Calculated properties

r²SCAN gives a Ga atom (bonded to 4 O; 3.75 Å from the defect) at interstitial H (charge +1; as a hydroxyl; nearest metals Zn at 2.4 Å, In at 2.7 Å, In at 2.9 Å, Zn at 2.9 Å and In at 2.9 Å) in amorphous InGaZnO4 (remark: such values missed their lab check; a learned potential made the glass; includes a lasting rearrangement of the glass; the sign means little, as η is near 1) a ⁷¹Ga quadrupole coupling C_Q (eQV_zz/h) of 11.5 MHz and a quadrupolar asymmetry parameter η<sub>Q</sub> of 0.91.